Calculated properties

[optB86b-vdW] ordered Ge0.75Sn0.25 [C2/m]: density of states within about 0.2 eV of the Fermi level = 0.044 states/eV per atom
[PET-OMAD-S (machine-learned potential)] BaIn2P2 [R-3m]: elastic constant C44 = 29.39 GPa, Poisson's ratio (Hill average) = 0.253, longitudinal speed of sound in a polycrystal = 4.142 km/s, transverse speed of sound in a polycrystal = 2.381 km/s, elastic Debye temperature = 261.3 K